DFT results

Within ωB97X-D3(BJ), gaseous ZrF2(NMe2)2⁻ (doublet, anion of: bis(dimethylamido)difluorozirconium) (remark: the ion is at best metastable) is found to have a Zr-F distance (center to ligand) of 1.999 Å, a Zr-N distance (center to ligand) of 2.124 Å, a F-Zr-F angle of 170 degrees, a F-Zr-N angle of 92 degrees and a N-Zr-N angle of 138 degrees.
Within scalar-relativistic r2SCAN, a pair of neutral Al and K atoms in vacuum (most stable electronic state found, E = 0 for the dissociated atoms) (remark: not checked against measurements) is found to have an interaction energy (1.5 Å apart) of 12.07 eV, an interaction energy (1.6 Å apart) of 8.603 eV, an interaction energy (1.8 Å apart) of 4.510 eV, an interaction energy (2 Å apart) of 2.335 eV, an interaction energy (2.2 Å apart) of 1.074 eV and an interaction energy (2.4 Å apart) of 0.328 eV.
wurtzite Al0.67Sc0.33N with Ga on 16.7% of the cation sites ((0001) film at +1% biaxial strain, one quasi-random Al24Sc16Ga8N48 cell) was studied in r2SCAN+rVV10, where its effective coordination number of N equals 3.8 and its mean bond length of N equals 1.963 Å.
Within ωB97X-D3(BJ), the gas-phase reaction Hf(N(CH3)2)4 + cyclo[NHSiH2NHSiH2] → Hf(cyclo[NSiH2NHSiH2])(N(CH3)2)3 + HN(CH3)2 (second reactant: a molecular model of a silazane ring of two Si; surface modeled: silicon nitride) (remark: a structure keeps a stray imaginary mode) is found to have a H-N distance (reacting bond in the second reactant) of 1.00 Å and a H-N Mayer bond order (reacting bond in the second reactant) of 0.96.
Within DFT (r2SCAN), a C–C defect pair (C<sub>Al</sub>–C<sub>O</sub>) in corundum (alumina) (charge +3, C1 symmetry, local vibrational mode: the 4th highest of 4) (remark: the structure may be metastable in r2SCAN; may lie within the host's longitudinal optical band) is found to have a share of the mode's kinetic energy (on the defect's C with the longer distance to its nearest O) of 0.64, a share of the mode's kinetic energy (on an O 1.48 Å from the defect's C) of 0.15, a share of the mode's kinetic energy (on an O 1.51 Å from the defect's C) of 0.05, a share of the mode's kinetic energy (on an O 1.52 Å from the defect's C) of 0.03, a share of the mode's kinetic energy (on the defect's C with the shorter distance to its nearest O) of 0.02 and an angle of the motion from the c axis (for the defect's C with the longer distance to its nearest O) of 31 degrees.
the aqueous reaction Si(NH2)3(NHBH2) + H3PO4 → BH2(NH2) + Si(NH2)3(OP(O)(OH)2) (undissociated molecules at 1 mol/L in pure water, no explicit solvent) was studied in LC-ωPBE-D3(BJ)/SMD//B3LYP-D4 (remark: checked against only a few measurements), where its Gibbs energy of reaction at 25 °C equals -98.4 kJ/mol.
A vacancy on the Mg sublattice (V<sub>Mg</sub>) in magnesium oxide (MgO) (charge +1, spin 3/2, about C2v symmetry, nucleus: O with 5 Mg at 2.05 to 2.09 Å, 3.03 Å from the atom with the most spin, mean of 2 alike) was studied in hybrid DFT (HSE06) (remark: HSE06, which gave the structure, may spread the hole too far), where its net p spin on the atom (in its PAW sphere) equals 0.138 electrons.
Within rev-vdW-DF2, W(100) with one W atom 4.6 Å below the surface replaced by Mg (remark: this method missed its lab check on pure metals) is found to have a substitution energy (Mg taken from solid Mg, W returned to solid W) of 1.65 eV.
Within B2GP-PLYP-D3(BJ)//ωB97X-D3(BJ), the gas-phase ion-pair formation e⁻ + Ta(NtBu)(OH)2 → Ta(NtBu)(OH)⁺ + OH⁻ + e⁻ (remark: not checked against measurements) is found to have a thermochemical threshold energy at 0 K of 10.25 eV.
gaseous MoCl(NCMe) (name: (acetonitrile)chloromolybdenum) was studied in CCSD(T)//ωB97X-D3(BJ) (remark: not checked against measurements; a ground state's spin is unsure), where its vertical ionization energy equals 7.17 eV, its adiabatic ionization energy equals 6.86 eV and its adiabatic electron affinity equals 0.77 eV.
a pair of neutral Sb and Pb atoms in vacuum (lowest unrestricted SCF solution located) was studied in scalar-relativistic r2SCAN (remark: spin-contaminated, so the true ground state's may differ), where its net number of unpaired spins (0.9 Å apart) equals 1.
the gas-phase dissociative ionization e⁻ + Rh(hfac)(cod) → Rh(cod) + hfac⁺ (rearranged) + 2 e⁻ (cod: 1,5-cyclooctadiene, hfac: hexafluoroacetylacetonato) was studied in ωB97M-V//ωB97X-D3(BJ) (remark: not checked against measurements), where its thermochemical threshold energy at 0 K equals 14.68 eV.
Within transition-state theory on PBEsol, the Mo monomer on Ru(0001) with a quarter of the first-layer atoms replaced by Si (remark: not checked against measurements; the added element's arrangement is assumed) is found to have a rate per path of hopping in the easiest direction (25 °C) of 350 s⁻¹, a rate per path of hopping in the easiest direction (100 °C) of 37000 s⁻¹, a rate per path of hopping in the easiest direction (250 °C) of 7.3e+06 s⁻¹ and a rate per path of hopping in the easiest direction (400 °C) of 1.4e+08 s⁻¹.
electron-impact ion-pair formation from gas-phase PF<sub>3</sub> giving PF<sub>2</sub>⁺ and F⁻ was studied in r2SCAN-D4//ωB97X-D3(BJ) (remark: not checked against measurements), where its thermochemical threshold energy at 0 K equals 11.26 eV.
Within rev-vdW-DF2, tmeda adsorbed on Si-terminated CoSi2(111) precovered with 2.7 Co per nm² (1.12 nm² cell, tmeda: tetramethylethylenediamine) is found to have a net Bader charge on the adsorbate of 0.13 e, a work function change on adsorption of -1.68 eV and a highest harmonic wavenumber of the adsorbate of 3048 cm-1.
Within rev-vdW-DF2//r2SCAN+rVV10, the etch reaction CoO(s) + 2 Hhfac(g) → Co(hfac)2(g) + H2O(g) of CoO(s) (Fm-3m) (remark: only r2SCAN+rVV10 has a lab check's verdict; another spin state is close in energy) is found to have an overall reaction energy per atom removed of -0.16 eV.
The reaction O-[C2H6ClSi]* + MoCl5 → O-MoCl4* + [C2H6ClSi]Cl at a full inhibitor layer of dichlorodimethylsilane (bound by SiMe2Cl2 + H* → SiC2H6Cl* + HCl; 2.8 per nm²), less one molecule per cell, on amorphous SiO2 with 4.1 OH per nm² (1.45 nm² cell) was studied in rev-vdW-DF2//r2SCAN+rVV10 (remark: not checked against measurements; one patch of a glass that a learned potential made; the slab has a lower form), where its reaction energy (from the separated reactants to the adsorbed products) equals 0.29 eV and its reaction energy (from the separated reactants to the separated products) equals 0.05 eV.
Within RPBE on r2SCAN+rVV10 geometries, Zn/GaSe monolayer with one upper-face Se monovacancy (one Zn atom, no substrate) (remark: the same calculation in r2SCAN+rVV10 missed its lab check; may not be converged) is found to have an energy relative to the free atom (at the transition state for passing through) of 1.39 eV and an energy relative to an adatom on the pristine sheet (at the transition state for passing through) of 1.27 eV.
wurtzite Al<sub>0.75</sub>Sc<sub>0.25</sub>N with 8.33% Be on the cation sublattice and 8.33% O on the anion sublattice (zero stress, one Al<sub>32</sub>Sc<sub>12</sub>Be<sub>4</sub>N<sub>44</sub>O<sub>4</sub> special quasirandom structure (SQS)) was studied in DFT (LDA) (remark: the same calculation in r2SCAN+rVV10 missed its lab check), where its electromechanical coupling kt² equals 23.3 %.
F incorporated interstitially just under the mixed Al–Ir termination of IrAl(110) (2.0 fluorine atoms per nm², in the most stable of the sites lying 2.15 to 4.3 Å under the surface) was studied in r2SCAN+rVV10 on rescaled rev-vdW-DF2 geometries (remark: the same calculation in rev-vdW-DF2 missed its lab check on pure metals; reference state: has an imaginary mode, so a lower structure may lie near), where its energy relative to F on the surface equals 5.59 eV.
Within rev-vdW-DF2//r2SCAN+rVV10, the reaction [C4H7O2]* + MoO2Cl2 → Cl* + [C4H7O2]MoO2Cl at a full inhibitor layer of butanoic acid (bound by nPrCOOH + NH2* → C4H7O2* + NH3; 4.3 per nm²) on amorphous Si3N4 with 4.3 NH2 and 4.3 NH per nm² (1.16 nm² cell) (remark: not checked against measurements; a higher saddle may lie on the way; from a constrained structure, not a true saddle; its edge-sharing tetrahedra may be unusually reactive; one patch of a glass that a learned potential made; other bonds change too; the slab has a lower form; the true top may be higher) is found to have a transition-state energy (relative to the separated reactants) of 2.48 eV and an activation barrier (from the adsorbed state) of 3.23 eV.
the WH<sub>5</sub> + H⁺ + 2e⁻ channel in the electron ionization of gas-phase WH<sub>6</sub> was studied in ωB97M-V//ωB97X-D3(BJ) (remark: not checked against measurements), where its thermochemical threshold energy at 0 K equals 16.14 eV.
low-density non-crystalline InGaZnO<sub>4</sub> (mass density 5.53 g/cm³) (no defects, quench #7) was studied in LAK ΔSCF on r2SCAN geometries (remark: such values missed their lab check; a learned potential made the glass), where its change in the mean binding-energy difference O 1s less In 3d (relative to crystalline In2O3) equals 0.03 eV, its change in the mean binding-energy difference O 1s less Ga 2p (relative to crystalline β-Ga2O3) equals -0.31 eV and its change in the mean binding-energy difference O 1s less Zn 2p (relative to crystalline ZnO) equals -0.35 eV.
An In atom (bonded to 5 O; 2.92 Å from the defect) at an O vacancy holding one H (charge -1; as H on metal; the missing O was bonded to 3 In; nearest metals In at 1.8 Å, In at 1.9 Å, In at 2.2 Å, In at 3.5 Å and In at 3.5 Å) in In<sub>2</sub>O<sub>3</sub> with an amorphous structure was studied in DFT (r2SCAN) (remark: such values missed their lab check, which had only other elements; a learned potential made the glass; it may ionize in a larger cell; metals trap two of the electrons, and in HSE06 such forms are almost never as stable as charge +1), where its quadrupole coupling C_Q of ¹¹⁵In equals -241 MHz and its field-gradient asymmetry η equals 0.49.
A Zn atom (neighbours O at 1.89, 1.94 and 1.98 Å; H at 1.67 Å; nearest metal Zn at 2.99 Å; 1.67 Å from the defect) at an O vacancy holding one H (charge -1; as H on metal; the missing O was bonded to 3 In and 1 Zn; nearest metals Zn at 1.8 Å, In at 2.2 Å, In at 2.7 Å, In at 2.8 Å and In at 3.4 Å) in amorphous mixed oxide of indium, gallium and zinc in the atomic proportions 2:1:1 was studied in HSE06 on r2SCAN geometries (remark: such values missed their lab check; a learned potential made the glass; it may ionize in a larger cell; metals trap two of the electrons, and in HSE06 such forms are almost never as stable as charge +1), where its quadrupole coupling C_Q of ⁶⁷Zn equals 14.5 MHz and its field-gradient asymmetry η equals 0.62.
Within ωB97M-V/SMD//B3LYP-D4, the first intermediate in the aqueous cleavage of the Si-N bond of Si(NH2)2(OH)-NHSiH3 (a cluster model of silicon nitride) by water (helped by acetic acid) (3 further explicit waters, etchant at 1 mol/L, associative path; at this point: adduct) is found to have a Si-N Wiberg bond order (bond to the leaving group) of 0.76, an intrinsic atomic orbital charge on the central Si of 1.76 e and an intrinsic atomic orbital charge on the leaving N of -1.19 e.
Ba-substituted perovskite SrTiO<sub>3</sub> (1 Ba on Sr sites per 4 formula units) ((111) film at -2% biaxial strain, space group Pm, pseudocubic axes a ≤ b ≤ c, single domain at 0 K and fixed strain) was studied in r2SCAN+rVV10 with PBEsol's Born charges and ε∞ (remark: this method missed its lab check; functionals disagree on how polar it is; for one orientation of the dopants; seems to include a switch that may be irreversible; the cell is polar, so this may be a frozen ferroelectric's response; omits the quantum motion that keeps real SrTiO3 non-polar), where its permittivity between fields of ±1 MV/cm (normal to the film) equals 299, its polarization induced by 1 MV/cm (normal to the film, in the stiffer sense) equals 14.78 μC/cm² and its energy density stored at 1 MV/cm (normal to the film, in the stiffer sense) equals 5.45 J/cm³.
Within DFT (r2SCAN), an In atom (neighbours O at 2.05, 2.15, 2.21 and 2.50 Å; H at 1.78 Å; nearest metal Zn at 3.31 Å; 1.78 Å from the defect) at an O vacancy holding one H (charge +1; as H on metal; the missing O was bonded to 2 In and 1 Ga; nearest metals In at 2.0 Å, In at 2.4 Å, Ga at 2.4 Å, Ga at 3.2 Å and Zn at 3.5 Å) in amorphous In-Ga-Zn oxide (In:Ga:Zn = 3:1:2) (remark: not checked against measurements; a learned potential made the glass; without the cell's charged background, about 0.2 eV higher per unit of positive charge; with the core hole its sign may differ) is found to have an initial-state In 1s binding-energy shift (relative to its element's mean in the defect-free film) of 0.30 eV and an initial-state In 1s binding-energy shift (relative to the same atom without the defect) of 0.16 eV.
Within DFT (r2SCAN), W at the Rh(111)/TiN(111) coincidence interface with N-terminated TiN (area per solute 1.00 nm², supercell with 16:13 surface cells, rotation angle 13.9°, in-plane strains in TiN of -0.4% and -0.4%) (remark: this method missed its lab check; an idealized interface, with no sites tried inside the TiN; the host has moments that may be an artifact) is found to have a Rice-Wang change in the work of separation per solute atom (negative if embrittling) (solute on the TiN fracture surface) of 1.05 eV and a change in the work of separation per area (solute on the TiN fracture surface) of 0.17 J/m².
Mo (Im-3m) (in tension along [100], other stresses relaxed) was studied in DFT (r2SCAN), where its transverse strain (along [010], at 1% tensile strain) equals -0.2 %, its transverse strain (along [010], at 2.5% tensile strain) equals -0.6 %, its transverse strain (along [010], at 5% tensile strain) equals -1.2 %, its transverse strain (along [010], at 7.5% tensile strain) equals -1.8 %, its transverse strain (along [010], at 10% tensile strain) equals -2.4 % and its transverse strain (along [010], at 12.5% tensile strain) equals -3.2 %.
One Kr atom in organosilicate glass (SiCOH) with one methyl group to three Si (modelled as Si30C10O55H30) was studied in r2SCAN on r2SCAN+rVV10 geometries (remark: not checked against measurements; the glass is a bond-switching model), where its solution energy at the lowest site (from the free gas, negative if bound, median over 5 cells) equals -0.05 eV.
HF-induced Si–C bond scission in Si(OSiH<sub>3</sub>)<sub>3</sub>–CH<sub>3</sub> (low-k OSG cluster model) in water (3 additional explicit water molecules, 1 M etchant, direct pathway without adduct formation) was studied in B3LYP-D4/C-PCM (remark: this method missed its lab check), where its Gibbs energy rise at 25 °C (between the two points that set ωB97M-V's barrier) equals 195.6 kJ/mol.